DFT results

SiBr$_2$CH$_3$ adsorbed on the (010) surface of ScSi with mixed Sc/Si termination (lattice parameters c < a < b) by rev-vdW-DF2 (remark: some starts fell apart, so it may be short-lived) -> shortest C–Sc bond length between adsorbate and surface 2.63 Å, shortest H–Sc bond length between adsorbate and surface 2.29 Å, shortest Si–Sc bond length between adsorbate and surface 2.70 Å, shortest Br–Sc bond length between adsorbate and surface 2.87 Å, largest C-H bond length inside the adsorbate 1.11 Å, carbon–silicon bond length in the adsorbate 1.94 Å